First-principles data

## Si5GeC4 (Imm2)
DFT (r2SCAN) results
maximum first-shell C–neighbour separation r<sub>max</sub>: 1.950 angstrom